Simulation summary

CuRh5Fe2 (space group I4/mmm) by r²SCAN => ρλ along the worst axis 9.97 ×10⁻¹⁶ Ω m², transport spin polarisation 16 %
C11H10O4 (space group P-1) by r2SCAN+rVV10 => H–O nearest-neighbor distance 0.99 angstrom, C–H nearest-neighbor distance 1.08 angstrom, C–O nearest-neighbor distance 1.21 angstrom, nearest-neighbour spacing d(C–C) 1.34 angstrom
As3P (space group Cmcm) by r²SCAN => ⟨V_Bader⟩(As) 21.0 Å³, ⟨V_Bader⟩(P) 20.6 Å³
K2NaLiS2 (space group Ibam) by r²SCAN => ⟨V_Bader⟩(K) 22.6 Å³, ⟨V_Bader⟩(Na) 9.2 Å³, ⟨V_Bader⟩(Li) 3.8 Å³, ⟨V_Bader⟩(S) 41.9 Å³